Computed values

formula & symmetry & case & theory & result \\
\hline
Ga₃K & F222, orthorhombic & Al_Ga (5-fold site), 1 in 18 & r²SCAN & lattice constant a 8.799 Å; lattice constant b 8.851 Å; lattice constant c 14.74 Å; mean distance from the doped site to its 5 nearest neighbours 2.605 Å; change in volume per atom 0.340 % \\
In₄ZnSb₄Se & Cm, monoclinic & - & PBEsol & lattice constant a 7.782 Å; lattice constant b 4.571 Å; lattice constant c 18.41 Å; density 5.581 g/cm³; mean distance to the nearest neighbour 2.722 Å; mean distance from Zn to its 4 nearest neighbours 2.669 Å \\